DFT results

Calculations on a surface O atom (bonded to H and 2 Hf, and to Sn of the adsorbate; 0.3 Å above the adsorbate-free surface's top heavy atom) beside reacted Sn(NMe2)4 (turned into C8H25N4Sn (with H from the slab, on Hf and O)) on HfO2(001) (monoclinic, hydroxylated, bridging OH at 7.6 nm⁻²) (adsorbed at an areal density of 0.95/nm²) with r²SCAN on r²SCAN+rVV10 geometries (remark: other products may be lower) yield a net Bader charge of the oxygen atom in the ground state of -1.34 e and an atoms-in-molecules (AIM) charge on O with the core vacancy present and its charge counted of -0.85 e.